First-principles data

## a 5-atom Mo cluster on TiN(111), with a full layer of O in the places of the next N, and H on one O in three, unreacted with the surface
RPBE results
remark: the same calculation in r2SCAN+rVV10 missed its lab check; rests on an intact structure that is metastable against reacting with the surface; an idealized termination
energy of the heaped or upright form less the flat-lying form: -1.59 eV

## the reaction W(N(CH3)2)2* → W(CH3NCH2)(N(CH3)2)* + H* on W(110)
harmonic transition-state theory on r²SCAN+rVV10//rev-vdW-DF2 results
remark: the same calculation in rev-vdW-DF2 missed its lab check on barriers
log10 of the forward rate constant in s⁻¹ (200 °C): 4.2
log10 of the forward rate constant in s⁻¹ (300 °C): 5.7
log10 of the forward rate constant in s⁻¹ (400 °C): 6.8
log10 of the backward rate constant in s⁻¹ (300 °C, per site at unit coverages): -3.3

## amorphous mixed oxide of indium, gallium and zinc in the atomic proportions 1:1:2, O atom (bonded to 1 In and 3 Zn; to 2 In and 2 Zn without the defect; 3.05 Å from the defect) at an O vacancy holding two H (charge 0; as two H on metals; the missing O was bonded to 3 In and 1 Zn; nearest metals In at 2.1 Å, Zn at 2.3 Å, In at 2.5 Å, In at 2.6 Å and Zn at 3.4 Å)
r2SCAN results
remark: such values missed their lab check; a learned potential made the glass; includes a lasting rearrangement of the glass
quadrupole coupling C_Q of ¹⁷O: -2.83 MHz
field-gradient asymmetry η: 0.34

## the gas-phase dissociation CF3CF2CH3 → CH3CFCF3 + F, parent molecule: 1,1,1,2,2-pentafluoropropane
B2GP-PLYP-D3(BJ)//ωB97X-D3(BJ) results
remark: not checked against measurements
bond dissociation energy at 0 K: 4.97 eV

## CF2 on Si0.5Ge0.5(100)-(2×1):H, one H on every dimer atom, molecular adsorption, coverage 0.82 nm⁻²
r²SCAN+rVV10 results
remark: one random arrangement of the alloy; at best metastable, as a reacted form is lower in r2SCAN+rVV10
deformation energy of the surface: 0.01 eV
deformation energy of the adsorbate: 0.00 eV
interaction energy of the deformed adsorbate and surface: -0.23 eV
nonlocal dispersion term of the adsorption energy: -0.12 eV
zero-point energy change on adsorption: 0.03 eV
highest harmonic wavenumber of the adsorbate: 1197 cm-1

## C54 TiSi2(001) / 7 atomic planes of N-terminated rock-salt TaN(111) / C54 TiSi2(001) junction, bottom to top, 3:7:3 surface-cell matching, strain up to 0.4%, close-packed rows rotated by 18° then 18° from one crystal to the next, a < b < c
r2SCAN results
remark: an idealized interface
interlayer spacing (between the TaN and the upper TiSi2): 1.66 Å
shortest N-Si distance (between the TaN and the upper TiSi2): 1.82 Å
shortest N-Ti distance (between the TaN and the upper TiSi2): 1.99 Å
shortest Ta-Si distance (between the TaN and the upper TiSi2): 2.69 Å
shortest Ta-Ti distance (between the TaN and the upper TiSi2): 2.90 Å

## Si-H cleavage reaction between the OH⁻ anion and SiGeSn in aqueous media (cluster model: Si(SiH3)(SnH3)(OH)-H), plus 3 explicit H2O, etchant conc. 1 M, proceeding associatively
LC-ωPBE-D3(BJ)/SMD//B3LYP-D4 results
remark: this method missed its lab check; in ωB97M-V/SMD it lies below a neighboring minimum, so is no barrier from that side
Gibbs energy of the third transition state relative to the separated reactants (H transfer, 25 °C): 24.3 kJ/mol

## gas-phase reaction CoCl2(tmeda) + SiH4 → CoHCl(tmeda) + SiH3Cl, tmeda: tetramethylethylenediamine
ωB97M-V//PBE0-D3(BJ) results
remark: not checked against measurements; oxidative addition wasn't searched
activation enthalpy at 298 K (one step, from separated reactants): 109.1 kJ/mol
Gibbs energy of activation at 298 K and 1 bar (one step, from separated reactants): 155 kJ/mol
Gibbs energy of activation at 500 K and 1 bar (one step, from separated reactants): 188 kJ/mol
Gibbs energy of activation at 700 K and 1 bar (one step, from separated reactants): 220 kJ/mol

## tetragonal (P42/nmc) Hf0.5Zr0.5O2 co-doped with Gd on 6.25% and Sc on 6.25% of the cation sites, with compensating vacancies on 3.12% of the O sites, σ = 0, single SQS configuration, Hf14Zr14Gd2Sc2O62
r²SCAN+rVV10 results
remark: this method missed its lab check; the polar phase is strongly distorted
energy relative to the polar Pca21 phase: -5.3 meV per formula unit

## HfF4(100) with a single HfF4 unit added, reaction Hf* + 4 F* + 2 SiBr4(g) → HfF2Br2(g) + 2 SiFBr3(g) at the added Hf atom (originally bonded to 6 F), 1.52 nm² supercell
rev-vdW-DF2//r²SCAN+rVV10 results
remark: r2SCAN+rVV10 missed its lab check on which materials etch
overall reaction energy per atom removed: 0.86 eV

## one arsenic atom incorporated on the silicon sublattice in the outermost plane of the silicon-terminated (10-12) face of TaSi2
BEEF-vdW on rescaled rev-vdW-DF2 geometries results
remark: the same calculation in rev-vdW-DF2 missed its lab check on pure metals
substitution energy (As taken from gaseous AsH3 minus 3/2 H2, Si returned to solid Si): -1.43 eV
segregation energy (from the like site 4.2 Å deep, negative if this site is favored): -1.31 eV

## gas-phase dissociation SiF3(hfac)⁻ → SiF3 + hfac⁻, hfac: hexafluoroacetylacetonato
ωB97M-V//ωB97X-D3(BJ) results
remark: not checked against measurements
dissociation energy at 0 K: 3.51 eV

## reaction cyclo[C(C(C)(CH2))CHCC(C)CHCH]* → CH2C(C)C(CHC)CHCHCC* on Ru(10-11)
rev-vdW-DF2 results
remark: this method missed its lab check
activation barrier from the adsorbed reactant: 0.48 eV

## wurtzite GaN [P63mc], interstitial W, net spin 1 μB at charge +1 and 0 μB at charge 0
HSE06 results
remark: the same atoms are lower as another defect; such barriers missed their lab check, and real ones can be far lower
classical capture barrier from the configuration-coordinate curves (electron capture at charge +1): 0.00 eV
Marcus capture barrier (electron capture at charge +1): 0.00 eV
Marcus capture barrier (hole capture at charge 0): 2.31 eV

## tetragonal titanium trialuminide (Al3Ti) [I4/mmm], free-standing (001) nanofilm (thickness 1.93 nm), D022 structure, 9 atomic layers, both faces Al-terminated
r2SCAN results
density of states at the Fermi level: 0.356 states/(eV atom)

## attack of water that breaks the Si–Si bond of the SiGe cluster model SiH(GeH3)(SiH3)-SiH3 in the aqueous phase, direct pathway with no adduct intermediate, in pure water, 3 extra water molecules treated explicitly
ωB97M-V/SMD//B3LYP-D4 results
remark: this method missed its lab check; the change with temperature is unreliable
Gibbs energy barrier at 80 °C (largest rise from the reactants or any minimum reached first): 152.0 kJ/mol
log10 of the Eyring rate per bond in s⁻¹ (80 °C, in pure water): -9.6
Gibbs energy barrier at 160 °C (largest rise from the reactants or any minimum reached first): 165.0 kJ/mol
log10 of the Eyring rate per bond in s⁻¹ (160 °C, in pure water): -6.9

## SiOCH model surface of methylated a-SiO2 (2.8 Si-CH3/nm², 1.4 OH/nm²), reaction O-H* + SiMe3Cl → O-SiMe3* + HCl (SiMe3Cl = chlorotrimethylsilane), surface cell area 1.45 nm²
r²SCAN+rVV10 results
remark: one patch of a glass that a learned potential made; the slab may have a lower form
H-Cl distance at the transition state (a bond that the reaction forms): 1.87 Å
Si-O distance at the transition state (a bond that the reaction forms): 2.03 Å
O-H distance at the transition state (a bond that the reaction breaks): 1.01 Å
Si-Cl distance at the transition state (a bond that the reaction breaks): 2.49 Å
lower bound on the transition state's imaginary frequency: 150 cm-1
zero-point correction to the transition-state energy (relative to the separated reactants): 0.01 eV

## (021) TB in monoclinic HfO2
PBEsol results
remark: not checked against measurements
work of separation: 2.23 J/m²

## diffusion of the Al self-interstitial along the coincidence interface of Al3Sc(111) with N-terminated WC-type TaN(0001), lattices matched 1:4 by surface cells, in-plane rotation 0°, TaN lattice strained to fit by -1.6% and -1.6%
r2SCAN results
remark: this method missed its lab check; an idealized interface
segregation energy from the same defect in bulk Al3Sc (negative if bound): -0.62 eV

## C54 titanium disilicide [Fddd], diffusion of the Au(Ti)-V(Ti) complex, path: the lowest for long-range travel along one line
RPBE results
remark: a rival form or path lies close; not checked against measurements
lowest principal value of the saddle's elastic dipole less the ground state's orientation average (positive if it expands the crystal): 0.3 eV
middle principal value of the saddle's elastic dipole less the ground state's orientation average (positive if it expands the crystal): 6.4 eV
highest principal value of the saddle's elastic dipole less the ground state's orientation average (positive if it expands the crystal): 16.9 eV

## gaseous VF3, name: vanadium trifluoride
PBE0-D3(BJ)//ωB97X-D3(BJ) results
remark: not checked against measurements
vertical ionization energy: 10.58 eV
adiabatic ionization energy: 10.11 eV
vertical electron affinity: 1.35 eV
adiabatic electron affinity: 1.74 eV
anion vertical detachment energy: 2.39 eV

## gas-phase dissociative ionization e⁻ + InH2Ph → InH2 + Ph⁺ + 2 e⁻
B2GP-PLYP-D3(BJ)//ωB97X-D3(BJ) results
remark: not checked against measurements
thermochemical threshold energy at 0 K: 11.45 eV

## La,Nb-codoped polar orthorhombic HfO2 (Pca2₁) with 12.5% La and 12.5% Nb on the cation sites, cell relaxed to zero stress, single Hf24La4Nb4O64 SQS, all units switched together through Pbcm, oxygen penetrating the cation planes
r²SCAN+rVV10 results
mean travel of the anions relative to the cations: 0.733 Å
effective charge of an anion over its travel: -2.02 e

## gas-phase reaction ZnCl(NHiPr) → ZnHCl + HN=CMe2
ωB97M-V//PBE0-D3(BJ) results
remark: not checked against measurements
activation enthalpy at 298 K (one step): 161.8 kJ/mol
Gibbs energy of activation at 298 K and 1 bar (one step): 165 kJ/mol
Gibbs energy of activation at 500 K and 1 bar (one step): 166 kJ/mol
Gibbs energy of activation at 700 K and 1 bar (one step): 167 kJ/mol

## orthorhombic Pca2_1 HfO2 doped with Si on 3.12% of the cation sites, with uncompensated vacancies on 3.12% of the O sites, σ = 0, single SQS configuration, Hf31SiO62
r²SCAN+rVV10 results
density: 10.402 g/cm³
effective polar phonon frequency: 313 cm-1

## 3rd TS of In-N scission in InN wet etching (etchant H3PO4, water solvent, cluster model In(OH)2(H2O)-NHIn(OH)2(H2O)), 3 further explicit waters, etchant at 1 mol/L, a path on which the metal first binds the new group; at this point: In-N breaks and H transfer
ωB97M-V/SMD//B3LYP-D4 results
In-N Wiberg bond order (bond to the leaving group): 0.11
intrinsic atomic orbital charge on the central In: 1.59 e
intrinsic atomic orbital charge on the leaving N: -1.01 e

## the reaction CH3CO* → CH3C* + O* on Mo(110)
harmonic transition-state theory on rev-vdW-DF2 results
remark: this method missed its lab check on barriers
log10 of the forward rate constant in s⁻¹ (200 °C): 10.8
log10 of the forward rate constant in s⁻¹ (300 °C): 11.2
log10 of the forward rate constant in s⁻¹ (400 °C): 11.5
log10 of the backward rate constant in s⁻¹ (300 °C, per site at unit coverages): -4.0

## gas-phase dissociative electron attachment e⁻ + norbornadiene → C7H7⁻ (SMILES C1=CC2C=C[C]1C2) + H, parent molecule: bicyclo[2.2.1]hepta-2,5-diene
B2GP-PLYP-D3(BJ)//ωB97X-D3(BJ) results
remark: not checked against measurements
thermochemical threshold energy at 0 K: 3.99 eV

## SiI3N(C(CH3)(NCH(CH3)2))(CH(CH3)2) adsorbate on the Ni/Si-terminated NiSi(111) slab
r²SCAN+rVV10//rev-vdW-DF2 results
remark: the same calculation in rev-vdW-DF2 missed its lab check on binding energies; a lower, chelated state may have been missed
harmonic free energy of adsorption at 10 Pa (200 °C): 0.72 eV
harmonic free energy of adsorption at 10 Pa (300 °C): 1.05 eV
harmonic free energy of adsorption at 10 Pa (400 °C): 1.38 eV

## pristine Co(0001), reaction [C5H7O2]* + Ru(tmm)(CO)3 → [C5H7O2]Ru(tmm)(CO)2* + CO (Ru(tmm)(CO)3 = tricarbonyl(trimethylenemethane)ruthenium) at a full inhibitor layer of acetylacetone (enol) (bound by Hacac → C5H7O2* + ½ H2; 2.7 per nm²), surface cell area 1.47 nm², p = 10 Pa
transition-state theory on optB88-vdW//r²SCAN+rVV10 results
remark: not checked against measurements; an unconfirmed saddle; the separated products may be too high; with estimated vibrations
log10 of the net rate per site in s⁻¹, ignoring competing reactions (150 °C): -15.7
log10 of the net rate per site in s⁻¹, ignoring competing reactions (250 °C): -12.9
log10 of the net rate per site in s⁻¹, ignoring competing reactions (350 °C): -11.0

## ZrRhSn [P-62m], r2SCAN structure
LAK + Boltzmann transport with a constant mean free path results
remark: the same calculation in r2SCAN missed its lab check; so anisotropic that a polycrystal's value can lie far from the mean; numerically unsure, as it hardly conducts in one direction
apparent carrier density from the size of the mean Hall coefficient at 295 K: 0.281 ×10²² cm⁻³

## non-crystalline In-Ga oxide of metal composition In:Ga = 1:1, O atom (bonded to 1 In and 2 Ga; 3.36 Å from the defect) at interstitial H (charge +1; as a hydroxyl; nearest metals In at 2.6 Å, In at 2.7 Å, Ga at 2.8 Å, In at 2.8 Å and Ga at 2.9 Å)
HSE06 on r²SCAN geometries results
remark: such values missed their lab check; a learned potential made the glass
quadrupole coupling C_Q of ¹⁷O: 6.08 MHz